DFT results

Q: What does r2SCAN+rVV10 give for the point defect v_{S}× in monoclinic Ca15Mg6Sb4As2S12 (C2/m)?
A: The change of the net moment by a vacancy is 0.00 μB.

Q: What does r2SCAN give for the point defect v_{O}× in cubic Ba8MgSc3Nb4O24 (Pm-3m)?
A: The change of the net moment by a vacancy is 0.00 μB.

Q: What does r2SCAN+rVV10 give for the point defect v_{N}× in orthorhombic CaBiN (Pccm)?
A: The change of the net moment by a vacancy is 0.00 μB.

Q: What does r2SCAN give for a neutral Ge vacancy in Hf2GeN (P63/mmc)?
A: The change of the net moment by a vacancy is 0.00 μB.

Q: What does r2SCAN+rVV10 give for a neutral Te vacancy in Ag2CdSiTe2Se2 (C2)?
A: The change of the net moment by a vacancy is 0.00 μB.

Q: What does r2SCAN+U give for the point defect v_{Mo}× in monoclinic Y6WMo5O18 (P21)?
A: The change of the net moment by a vacancy is 0.00 μB.

Task: estimate the r2SCAN result for the point defect v_{Cu}× in cubic Sc4Cu3Ag (Im-3m).
Answer: change of the net moment by a vacancy 0.00 μB

Q: What does r2SCAN give for the point defect v_{Co}× in tetragonal ScCoRu (P4122)?
A: The change of the net moment by a vacancy is -1.6 μB.